compound; case; method; remark; result
amorphous 5:1:6 indium-gallium-zinc oxide; "Zn atom (bonded to 3 O; 3.04 Å from the defect) at an O vacancy holding one H (charge -1; as H on metal; the missing O was bonded to 1 In, 1 Ga and 1 Zn; nearest metals Ga at 1.8 Å, Zn at 2.1 Å, In at 2.7 Å, In at 3.0 Å and Zn at 3.0 Å)"; LAK on r²SCAN geometries; "such values missed their lab check; a learned potential made the glass; it may ionize in a larger cell; metals trap two of the electrons, and in HSE06 such forms are almost never as stable as charge +1; includes a lasting rearrangement of the glass"; quadrupole coupling C_Q of ⁶⁷Zn 33.7 MHz
amorphous 2:1:2 indium-gallium-zinc oxide; "Zn atom (bonded to 4 O; to 5 O without the defect; 2.74 Å from the defect) at interstitial H (charge -1; as a hydroxyl; nearest metals Zn at 2.4 Å, In at 2.5 Å, Zn at 2.7 Å, Zn at 2.7 Å and In at 2.9 Å)"; r2SCAN; "such values missed their lab check; a learned potential made the glass; metals trap two of the electrons, and in HSE06 such forms are almost never as stable as charge +1; includes a lasting rearrangement of the glass"; "quadrupole coupling C_Q of ⁶⁷Zn 24.0 MHz; field-gradient asymmetry η 0.80"
amorphous Ga-Zn oxide (Ga:Zn = 1:1); "Zn atom (bonded to 4 O; 3.69 Å from the defect) at an O vacancy holding one H (charge +1; as H on metal; the missing O was bonded to 3 Ga; nearest metals Ga at 1.7 Å, Ga at 2.0 Å, Ga at 2.7 Å, Zn at 3.2 Å and Zn at 3.2 Å)"; r2SCAN; "such values missed their lab check; a learned potential made the glass"; "quadrupole coupling C_Q of ⁶⁷Zn 15.3 MHz; field-gradient asymmetry η 0.75"
amorphous In-Zn oxide (In:Zn = 5:1); "Zn atom (neighbours O at 2.01, 2.09 and 2.13 Å; H at 1.76 and 1.85 Å; nearest metal Zn at 2.88 Å; 1.74 Å from the defect) at an O vacancy holding two H (charge 0; as two H on metals; the missing O was bonded to 4 In and 1 Zn; nearest metals Zn at 1.7 Å, In at 2.4 Å, In at 2.6 Å, In at 2.7 Å and In at 2.7 Å)"; LAK on r²SCAN geometries; "such values missed their lab check; a learned potential made the glass"; "quadrupole coupling C_Q of ⁶⁷Zn -15.2 MHz; field-gradient asymmetry η 0.71"
amorphous gallium-zinc oxide (1:2 Ga:Zn); "Zn atom (bonded to 4 O; 3.02 Å from the defect) at an O vacancy holding two H (charge 0; as two H on metals; the missing O was bonded to 2 Ga and 1 Zn; nearest metals Ga at 1.8 Å, Zn at 2.0 Å, Zn at 2.5 Å, Zn at 2.6 Å and Zn at 3.5 Å)"; HSE06 on r²SCAN geometries; "such values missed their lab check; a learned potential made the glass; includes a lasting rearrangement of the glass"; quadrupole coupling C_Q of ⁶⁷Zn 13.3 MHz
amorphous 2:2:1 indium-gallium-zinc oxide; Zn atom (bonded to 4 O at 1.97 to 2.04 Å), non-defective cell, melt-quench realization 5; LAK on r²SCAN geometries; "such values missed their lab check; a learned potential made the glass"; quadrupole coupling C_Q of ⁶⁷Zn -11.4 MHz
amorphous form of InGaZnO4; "Zn atom (bonded to 5 O; 3.88 Å from the defect) at interstitial H (charge -1; as H on metal; nearest metals Ga at 1.6 Å, In at 2.5 Å, In at 2.8 Å, In at 3.1 Å and Ga at 3.2 Å)"; LAK on r²SCAN geometries; "such values missed their lab check; a learned potential made the glass; usually not the lowest form at this charge"; quadrupole coupling C_Q of ⁶⁷Zn 16.0 MHz
amorphous In-Ga-Zn oxide (In:Ga:Zn = 1:1:2); "Zn atom (bonded to 4 O; 2.40 Å from the defect) at an O vacancy (charge +2; the missing O was bonded to 1 In, 1 Ga and 2 Zn; nearest metals Zn at 2.4 Å, Zn at 2.4 Å, Ga at 2.6 Å, Zn at 3.3 Å and Ga at 3.4 Å)"; r2SCAN; "such values missed their lab check; a learned potential made the glass; includes a lasting rearrangement of the glass"; "quadrupole coupling C_Q of ⁶⁷Zn 30.0 MHz; field-gradient asymmetry η 0.59"
amorphous 1:3:6 indium-gallium-zinc oxide; "Zn atom (bonded to 4 O; 3.46 Å from the defect) at an O vacancy holding one H (charge -1; as H on metal; the missing O was bonded to 1 In, 1 Ga and 2 Zn; nearest metals Ga at 1.9 Å, Zn at 2.0 Å, Zn at 2.3 Å, In at 2.9 Å and Zn at 3.5 Å)"; LAK on r²SCAN geometries; "such values missed their lab check; a learned potential made the glass; it may ionize in a larger cell; metals trap two of the electrons, and in HSE06 such forms are almost never as stable as charge +1"; quadrupole coupling C_Q of ⁶⁷Zn 20.1 MHz
amorphous 2:1:1 indium-gallium-zinc oxide; "Zn atom (bonded to 4 O; 3.83 Å from the defect) at an O vacancy (charge 0; the missing O was bonded to 2 In and 1 Ga; nearest metals Ga at 1.6 Å, In at 1.7 Å, In at 2.2 Å, Zn at 3.8 Å and In at 3.9 Å)"; HSE06 on r²SCAN geometries; "such values missed their lab check; a learned potential made the glass"; quadrupole coupling C_Q of ⁶⁷Zn -17.1 MHz
amorphous gallium-zinc oxide (2:1 Ga:Zn); "Zn atom (bonded to 4 O; 3.58 Å from the defect) at an O vacancy holding one H (charge -1; as H on metal; the missing O was bonded to 2 Ga and 1 Zn; nearest metals Ga at 1.3 Å, Ga at 2.0 Å, Zn at 2.1 Å, Ga at 3.1 Å and Ga at 3.3 Å)"; r2SCAN; "such values missed their lab check; a learned potential made the glass; metals trap two of the electrons, and in HSE06 such forms are almost never as stable as charge +1"; "quadrupole coupling C_Q of ⁶⁷Zn 17.2 MHz; field-gradient asymmetry η 0.44"
amorphous 5:1:3 indium-gallium-zinc oxide; "Zn atom (bonded to 4 O; 2.90 Å from the defect) at an O vacancy (charge +2; the missing O was bonded to 3 In; nearest metals In at 2.3 Å, In at 2.6 Å, In at 2.6 Å, Zn at 2.9 Å and In at 2.9 Å)"; HSE06 on r²SCAN geometries; "such values missed their lab check; a learned potential made the glass"; quadrupole coupling C_Q of ⁶⁷Zn 42.0 MHz